Simulation summary

Crystal  Symmetry  Theory  Heat of formation [eV per atom]
ZrNbP  I4/mmm  r2SCAN+SOC  -1.1
K₃RbF₈  Immm  DFT-HSE06  -1.5
Ir₃CuAl₄  P4/mmm  optPBE-vdW  -0.8
InGa₂BSb₃P  Cm  r2SCAN+SOC  0.0